Calculations on orthorhombic Sr2Ti2RuN5 (#71) (double counting: fixed, bands: r2scan, kelvin: 600) with r2SCAN+DMFT at 600 K with a fixed double counting yield a smaller of the magnetic-ion shares of the valence and conduction band edge states in DMFT, taken as 0 when no gap exists or a wide band sets it of 0.00 %.